{"formula": "Ir(111)-(2×2)-O (θ = 1/4, fcc sites)", "case": "surface Ir atom (bonded to O and 9 Ir, and to Ga of the adsorbate; 1.2 Å below the adsorbate-free surface's top heavy atom; one of 3 alike) beside reacted GaMe3 (split into CH3Ga (on Ir) and 2 × CH3 (on Ir)), coverage 0.98 per nm²", "xc": "r2SCAN+rVV10", "remark": "other products may be lower", "Ir-O bond distance [angstrom]": 2.06, "minimum Ir–Ir bond length [angstrom]": 2.70, "maximum Ir–Ir bond length [angstrom]": 2.77, "bond length between surface Ir and adsorbate Ga [angstrom]": 2.49}